Simulation summary

Compound & System & Theory & Remark & ΔBE(Hf 4f7/2) vs. the substrate peak [eV] & Hf 4f7/2 BE shift from the substrate line (initial-state part only) [eV] & Hf 4f7/2 core-level shift from the substrate line (final-state part only) [eV] \\
\hline
non-crystalline HfO2 carrying 6.7 fluorine atoms per nm² of surface & surface Hf atom (bonded to 5 O and F, and to Cl of the adsorbate; 3.4 Å below the adsorbate-free surface's top heavy atom) beside intact adsorbed ZrCl4, coverage 0.84 × 10¹⁴ cm⁻² & r2SCAN ΔSCF on r2SCAN+rVV10 geometries & its lab check passed, but had no case like this; one small patch, and a learned potential made the glass; the surface is metastable, as it has a lower form; a bond of the surface opens; less sure for a transition metal in a compound & 0.60 & 0.60 & 0.00 \\